According to r²SCAN, Pd$_2$Nb (Immm) has a T$_c$ (μ* = 0.10) of 0.73 K and a T$_c$ (μ* = 0.16) of 0.00 K.
At the r2SCAN+rVV10 level, BiAlO3 (R-3) (at 300 K) shows a phonon frequency at 50% of cumulative κ$_{lat}$ (grain size 100 nm) of 69 cm⁻¹ and a phonon frequency at 90% of cumulative κ$_{lat}$ (grain size 100 nm) of 317 cm⁻¹.
At the r2SCAN+U level, V$_2$NbSr$_3$O$_9$ (P2) (remark: has imaginary modes) shows a maximum imaginary frequency in the phonon spectrum (given as negative) of -63 cm⁻¹ and a maximum phonon frequency of 819 cm⁻¹.
At the r2SCAN + spin-orbit coupling level, holes in ZnCu$_2$SiTeS$_3$ (Cm) (remark: The undoped crystal's own electrons and holes change the coefficient by 10 μV/K or more up to 10¹⁸ per cm³ at 900 K, and the second set's often at heavier doping and lower temperature too. Those values hang on the gap, and on giving electrons and holes the same relaxation time. r2SCAN usually makes a gap too narrow. HSE06 gives these bands a gap of 1.84 eV) shows an absolute Seebeck coefficient S(T = 600 K) at doping level N = 1e+18 cm⁻³ of 700 μV/K, an absolute Seebeck coefficient S(T = 600 K) at doping level N = 1e+19 cm⁻³ of 502 μV/K, an absolute Seebeck coefficient S(T = 600 K) at doping level N = 1e+20 cm⁻³ of 304 μV/K and an absolute Seebeck coefficient S(T = 600 K) at doping level N = 1e+21 cm⁻³ of 117 μV/K.